Calculations on Cr23C6-type Fe₂₃B₆ with DFT-r2SCAN yield a net magnetic moment μ of 1.97 μ_B/atom. Calculations on PbGe₇O₁₆ (space group No. 1) with DFT-r2SCAN yield a net magnetic moment μ of 0.00 μ_B/atom. With r2SCAN+U, we obtain for Ni₄MnGe₃O₁₂ (space group No. 148) a net magnetic moment μ of 0.25 μ_B/atom. Calculations on V₂Mo₂C₃ (space group No. 12) with DFT-r2SCAN yield a net magnetic moment μ of 0.00 μ_B/atom. Calculations on Ga₄AlN₅ (space group No. 36) with r2SCAN+rVV10 yield a net magnetic moment μ of 0.00 μ_B/atom. With DFT-r2SCAN, we obtain for ScNi (space group Pm-3m) a net magnetic moment μ of 0.00 μ_B/atom. Calculations on HfZrO4 (space group P-1) with DFT-r2SCAN yield a net magnetic moment μ of 0.00 μ_B/atom. Calculations on Ca3MgHfSi3O12 (space group Ia-3) with DFT-r2SCAN yield a net magnetic moment μ of 0.00 μ_B/atom. Calculations on Ba₃Ca₂As₃ (space group No. 193) with r2SCAN+rVV10 (remark: the magnetic order is undecided) yield a net magnetic moment μ of 0.12 μ_B/atom. With BEEF-vdW, we obtain for Ba6Mg19Al4 (space group F-43m) a net magnetic moment μ of 0.00 μ_B/atom. Calculations on BaFeO₄ (barium ferrate) (space group No. 62) with DFT-HSE06 yield a net magnetic moment μ of 0.00 μ_B/atom. Calculations on VMo2C2 (space group Cmcm) with DFT-r2SCAN yield a net magnetic moment μ of 0.00 μ_B/atom.